Computed values

[a photodiode's simulation (drift-diffusion, with HSE06's gap and AMSET on r2SCAN's bands)] CdMg₃O₄ [Cmmm]: photodiode 3 dB bandwidth = 9.49 GHz, bandwidth × quantum efficiency = 9.49 GHz, saturation current density J_sat = 816.0 A/cm², quantum efficiency at a wavelength of 248 nm = 100 %
[r2SCANh] RbBa2Ta3O10 [P4/mmm]: calculated smallest direct gap = 3.69 eV, calculated band gap including spin-orbit coupling = 3.31 eV, volumetric mass density = 7.22 g/cc, ΔE vs. competing phases = 12 meV/atom
[hybrid DFT (HSE06)] SnRhCuS₄ [P4₁22], temperature: 300: κ_L along c at room temperature (HSE06, phonon BTE) = 6.24 W/m-K
[hybrid DFT (HSE06)] MgBaSi [Pnma], temperature: 60: maximum directional lattice thermal conductivity κ_lat at T = 60 K (BTE with HSE06 force constants) = 33.64 W/m-K, Tr(κ_L)/3 of the isotope-pure crystal at 60 K from the phonon Boltzmann equation with HSE06 = 30.09 W/m-K, fraction of the scattering of heat-carrying phonons arising from four-phonon (4ph) processes in an HSE06 Boltzmann transport calculation at 60 K = 1.5 %, cutoff MFP giving half of the total lattice thermal conductivity at 60 K by the BTE with the HSE06 hybrid functional = 674.3 nm, aa component of the lattice thermal conductivity tensor at 60 K (phonon Boltzmann equation, DFT-HSE06) = 31.69 W/m-K, HSE06 phonon thermal conductivity in the b direction at 60 K from Boltzmann transport theory = 33.64 W/m-K
[the Bethe-Salpeter equation (on r2SCAN's bands, from G0W0's gap)] Sr₂Sb₂O₇ (strontium pyroantimonate) [Imma], gap: G0W0: calculated excitation energy of the lowest bright exciton (using the G0W0 quasiparticle gap) = 4.22 eV
[HSE06 with spin-orbit coupling] SbS₂ [C2/m]: difference between the direct and fundamental band gaps (HSE06+SOC) = 0.33 eV, HSE06 energy gap without minus with spin-orbit interaction = 0.03 eV
[r2SCAN+rVV10] Ba₃Ge₂P₄ [P2₁/c]: volumetric mass density = 4.44 g/cc, ΔE vs. competing phases = 8 meV/atom, cohesive energy E_c = 4.15 eV atom⁻¹
[DFT (r2SCAN)] CdCu₂SiSe₃S [Cm]: r2SCAN Boltzmann-transport lattice thermal conductivity κ_l along the best-conducting direction at room temperature = 3.47 W/m-K